First-principles data

According to RPBE ΔSCF on r²SCAN+rVV10 geometries, a surface Ta atom (bonded to 5 N, and to Cl and Ta of the adsorbate; 0.5 Å below the adsorbate-free surface's top heavy atom; one of 2 alike) beside intact adsorbed TaCl5 on bare cubic TaN(100), distorted (coverage 0.65 per nm²) (remark: its lab check passed, but had no case like this; the thin slab distorts; the surface is metastable, as it has a lower form; the slab is probably too thin, so it may be 0.4 eV off) has a ΔEB(Ta 4f7/2) relative to the substrate line of -0.19 eV.